Simulation summary

compound & symmetry & method & result \\
\hline
Mg$_5$Pd$_3$Zn & P6$_3$/mcm, #193 & r2SCAN & imaginary part of the dielectric constant due to interband transitions at 0.5 eV 136; imaginary part of the dielectric constant due to interband transitions at 0.75 eV 59; imaginary part of the dielectric constant due to interband transitions at 1 eV 27; imaginary part of the dielectric constant due to interband transitions at 1.25 eV 19; imaginary part of the dielectric constant due to interband transitions at 1.5 eV 15; imaginary part of the dielectric constant due to interband transitions at 2 eV 9.3 \\
Sc2RhIrGa4 & Amm2 & r2SCAN & imaginary part of the dielectric constant due to interband transitions at 3 eV 13; imaginary part of the dielectric constant due to interband transitions at 5 eV 9.1 \\
Sr2Au2Ga & C2/c & r2SCAN & imaginary part of the dielectric constant due to interband transitions at 0.5 eV 74; imaginary part of the dielectric constant due to interband transitions at 0.75 eV 57; imaginary part of the dielectric constant due to interband transitions at 1 eV 36; imaginary part of the dielectric constant due to interband transitions at 1.25 eV 26; imaginary part of the dielectric constant due to interband transitions at 1.5 eV 21; imaginary part of the dielectric constant due to interband transitions at 2 eV 11 \\
Co2VGe & Fm-3m & r2SCAN & imaginary part of the dielectric constant due to interband transitions at 3 eV 33; imaginary part of the dielectric constant due to interband transitions at 5 eV 8.0 \\
VMn$_5$Ga$_2$ & I4/mmm, #139 & r2SCAN & imaginary part of the dielectric constant due to interband transitions at 3 eV 13; imaginary part of the dielectric constant due to interband transitions at 5 eV 11 \\
NdAu2In4 & Pnma & r2SCAN & imaginary part of the dielectric constant due to interband transitions at 0.5 eV 75; imaginary part of the dielectric constant due to interband transitions at 0.75 eV 48; imaginary part of the dielectric constant due to interband transitions at 1 eV 38; imaginary part of the dielectric constant due to interband transitions at 1.25 eV 39; imaginary part of the dielectric constant due to interband transitions at 1.5 eV 35; imaginary part of the dielectric constant due to interband transitions at 2 eV 33 \\
BaNiGe & Pnma, #62 & r2SCAN & imaginary part of the dielectric constant due to interband transitions at 0.5 eV 51; imaginary part of the dielectric constant due to interband transitions at 0.75 eV 46; imaginary part of the dielectric constant due to interband transitions at 1 eV 28; imaginary part of the dielectric constant due to interband transitions at 1.25 eV 15; imaginary part of the dielectric constant due to interband transitions at 1.5 eV 12; imaginary part of the dielectric constant due to interband transitions at 2 eV 9.5 \\
LaCu$_4$Ga$_6$ & P$\bar{6}$m2, #187 & r2SCAN & imaginary part of the dielectric constant due to interband transitions at 3 eV 14; imaginary part of the dielectric constant due to interband transitions at 5 eV 7.4 \\
LaY$_4$Se$_5$ & C2/m, #12 & r2SCAN & imaginary part of the dielectric constant due to interband transitions at 0.5 eV 32; imaginary part of the dielectric constant due to interband transitions at 0.75 eV 8.9; imaginary part of the dielectric constant due to interband transitions at 1 eV 4.4; imaginary part of the dielectric constant due to interband transitions at 1.25 eV 3.0; imaginary part of the dielectric constant due to interband transitions at 1.5 eV 2.4; imaginary part of the dielectric constant due to interband transitions at 2 eV 2.4 \\
Ti$_2$Nb$_3$Sn$_2$ & C2/m, #12 & r2SCAN & imaginary part of the dielectric constant due to interband transitions at 0.5 eV 68; imaginary part of the dielectric constant due to interband transitions at 0.75 eV 53; imaginary part of the dielectric constant due to interband transitions at 1 eV 38; imaginary part of the dielectric constant due to interband transitions at 1.25 eV 34; imaginary part of the dielectric constant due to interband transitions at 1.5 eV 31; imaginary part of the dielectric constant due to interband transitions at 2 eV 25 \\
La$_3$Au$_2$Sn$_4$ & C2/m, #12 & r2SCAN & imaginary part of the dielectric constant due to interband transitions at 0.5 eV 30; imaginary part of the dielectric constant due to interband transitions at 0.75 eV 32; imaginary part of the dielectric constant due to interband transitions at 1 eV 33; imaginary part of the dielectric constant due to interband transitions at 1.25 eV 25; imaginary part of the dielectric constant due to interband transitions at 1.5 eV 20; imaginary part of the dielectric constant due to interband transitions at 2 eV 16 \\
Pd$_2$AgBi$_2$ & Immm, #71 & r2SCAN & imaginary part of the dielectric constant due to interband transitions at 3 eV 15; imaginary part of the dielectric constant due to interband transitions at 5 eV 7.1 \\
Nd$_3$Tl$_5$ & Cmcm, #63 & r2SCAN & imaginary part of the dielectric constant due to interband transitions at 0.5 eV 60; imaginary part of the dielectric constant due to interband transitions at 0.75 eV 45; imaginary part of the dielectric constant due to interband transitions at 1 eV 41; imaginary part of the dielectric constant due to interband transitions at 1.25 eV 31; imaginary part of the dielectric constant due to interband transitions at 1.5 eV 27; imaginary part of the dielectric constant due to interband transitions at 2 eV 21 \\
Zr2Pd9Ga & P4/mmm & r2SCAN & imaginary part of the dielectric constant due to interband transitions at 3 eV 18; imaginary part of the dielectric constant due to interband transitions at 5 eV 8.3 \\
Hf$_3$Se$_2$ & I4/mmm, #139 & r²SCAN+rVV10 & imaginary part of the dielectric constant due to interband transitions at 3 eV 8.8; imaginary part of the dielectric constant due to interband transitions at 5 eV 10 \\
CaPd3 & R-3m & r2SCAN & imaginary part of the dielectric constant due to interband transitions at 0.5 eV 61; imaginary part of the dielectric constant due to interband transitions at 0.75 eV 43; imaginary part of the dielectric constant due to interband transitions at 1 eV 49; imaginary part of the dielectric constant due to interband transitions at 1.25 eV 36; imaginary part of the dielectric constant due to interband transitions at 1.5 eV 24; imaginary part of the dielectric constant due to interband transitions at 2 eV 18 \\
Ca$_2$AlGe$_2$ & C2/m, #12 & r2SCAN & imaginary part of the dielectric constant due to interband transitions at 0.5 eV 25; imaginary part of the dielectric constant due to interband transitions at 0.75 eV 25; imaginary part of the dielectric constant due to interband transitions at 1 eV 18; imaginary part of the dielectric constant due to interband transitions at 1.25 eV 16; imaginary part of the dielectric constant due to interband transitions at 1.5 eV 13; imaginary part of the dielectric constant due to interband transitions at 2 eV 18 \\
Y2Co3Al9 & Cmcm & r2SCAN & imaginary part of the dielectric constant due to interband transitions at 3 eV 22; imaginary part of the dielectric constant due to interband transitions at 5 eV 11 \\
Y2ScAl3 & P4/mmm & r2SCAN & imaginary part of the dielectric constant due to interband transitions at 3 eV 15; imaginary part of the dielectric constant due to interband transitions at 5 eV 5.0 \\
YPtAl$_3$ & Pnma, #62 & r2SCAN & imaginary part of the dielectric constant due to interband transitions at 3 eV 16; imaginary part of the dielectric constant due to interband transitions at 5 eV 8.6 \\
BaMg$_5$Zn$_2$ & Immm, #71 & r2SCAN & imaginary part of the dielectric constant due to interband transitions at 3 eV 8.0; imaginary part of the dielectric constant due to interband transitions at 5 eV 1.8 \\
CuSe & Cmcm & r²SCAN+rVV10 & imaginary part of the dielectric constant due to interband transitions at 0.5 eV 52; imaginary part of the dielectric constant due to interband transitions at 0.75 eV 33; imaginary part of the dielectric constant due to interband transitions at 1 eV 22; imaginary part of the dielectric constant due to interband transitions at 1.25 eV 17; imaginary part of the dielectric constant due to interband transitions at 1.5 eV 11; imaginary part of the dielectric constant due to interband transitions at 2 eV 6.0 \\
Ba$_2$Pt$_3$AuSi$_4$ & P$\bar{4}$m2, #115 & r2SCAN & imaginary part of the dielectric constant due to interband transitions at 0.5 eV 62; imaginary part of the dielectric constant due to interband transitions at 0.75 eV 43; imaginary part of the dielectric constant due to interband transitions at 1 eV 36; imaginary part of the dielectric constant due to interband transitions at 1.25 eV 21; imaginary part of the dielectric constant due to interband transitions at 1.5 eV 20; imaginary part of the dielectric constant due to interband transitions at 2 eV 13 \\
YCuGa$_2$Al & I$\bar{4}$m2, #119 & r2SCAN & imaginary part of the dielectric constant due to interband transitions at 0.5 eV 45; imaginary part of the dielectric constant due to interband transitions at 0.75 eV 32; imaginary part of the dielectric constant due to interband transitions at 1 eV 30; imaginary part of the dielectric constant due to interband transitions at 1.25 eV 25; imaginary part of the dielectric constant due to interband transitions at 1.5 eV 25; imaginary part of the dielectric constant due to interband transitions at 2 eV 21 \\